Calculated properties

When the aqueous cleavage of the Ti-N bond of Ti(OOH)(OH)2-NHTi(OH)3 (a cluster model of titanium nitride in peroxide) by HF with H3O⁺ (3 further explicit waters, etchant at 1 mol/L, its parts already together, an alternative to the lowest path found, a path on which the metal first binds the new group) is calculated with r²SCAN-D4/SMD//B3LYP-D4 (remark: this method missed its lab check; rough, as a constrained structure stands in for a saddle; the metal has fewer neighbors than in many solids, so may react far more easily than its film; the metal may hold too few waters; ωB97M-V's barriers on metals are below measured ones; forms with a further bridge, which can be much lower, were left out), the effective activation Gibbs energy at 25 °C (maximum rise above the lowest preceding minimum, reactants included) is 31.1 kJ mol⁻¹.
We ran transition-state theory on PBE0-D3(BJ) with Lindemann falloff on the gas-phase reaction Al(CH3CH(CH2)CH3)2Br → Al(CH3CH(CH2)CH3)(CH3)Br + CH3CHCH2 (remark: the same calculation in ωB97M-V missed its lab check on main-group rates) and found that its log10 of the pressure-dependent rate constant in s⁻¹ at 300 °C and 100 Pa of N2 is -0.4.
When rough Cu(100) (fcc, 0.25 ML self-adatoms, random lattice sites) (mean of 2 samples, 102 Å² surface cell) is calculated with PBEsol + Boltzmann transport (remark: the same calculation in r2SCAN missed its lab check), the 1 − p, with p the Fuchs specularity parameter (0 for specular reflection) is 0.387 and the excess resistivity × film thickness per surface, thick-film limit is 4.44 μΩ cm nm.
We ran rev-vdW-DF2 on the elementary step NH2N* + * → NHN* + H* on Mo(321) (remark: this method missed its lab check) and found that its barrier height from the adsorbed reactant to the transition state is 1.05 eV.